SrMgVN3 in P21 by PBEsol → formation enthalpy -1.10 eV per atom
LiCuVF7 in P-1 by r²SCAN+U → formation enthalpy -2.70 eV per atom
Ba3CuGe5 in P31m by r²SCAN+rVV10 → formation enthalpy -0.61 eV per atom
RbLa(CO3)2 in R-3m by r2SCAN → formation enthalpy -2.26 eV per atom
Li2CrN2 in Pna21 by r2SCAN → formation enthalpy -0.69 eV per atom
Y5Co2Zn4 in P2/m by r2SCAN → formation enthalpy -0.25 eV per atom
Sr4Fe4O11 in I4/mmm by r²SCAN+U → formation enthalpy -2.32 eV per atom
KCoS2 in P21/c by r2SCAN → formation enthalpy -0.80 eV per atom
monoclinic YO(OH) by PBE0 → formation enthalpy -2.77 eV per atom
Ca3V2O8 in R-3m by r2SCAN → formation enthalpy -3.04 eV per atom; vs experiment: Ca3V2O8 (R3c): formation enthalpy = -3782.5 kJ/mol (298 K)
RbMn2AlO6 in P2/m by r²SCAN+rVV10 → formation enthalpy -2.43 eV per atom
Ag2Te4ICl in C2 by r²SCAN+rVV10 → formation enthalpy -0.21 eV per atom